According to RPA+rSE@PBEsol//r2SCAN+rVV10, AlCl3 on mixed Cl/NH-terminated β-Si3N4(0001), 6.0 Cl and 6.0 NH per nm² (associative (non-dissociative) adsorption at 0.67 nm⁻²) (remark: not checked against measurements; counts from the monomer, though the vapour can be largely dimers) has an adsorption energy E_ads (negative = exothermic) of -0.47 eV.